Calculated properties

| Compound | Space group | Method | Result |
|---|---|---|---|
| Ga₄Mg₂Sc₃ | C2/m | DFT-r2SCAN | λ at the reflectance dip 480 nm; reflectivity at the dip wavelength 46 % |
| Ga₅La₁₀Br₄ | I4/mcm | r²SCAN+rVV10 | per-atom electron population of the occupied La(5d) states 2.1; occupied La 5d band center relative to the Fermi level -1.81 eV; per-atom electron population of the occupied La(4f) states 0.1; occupied La 4f band center relative to the Fermi level -1.39 eV; per-atom electron population of the occupied Ga(4s) states 1.1; occupied Ga 4s band center relative to the Fermi level -5.75 eV |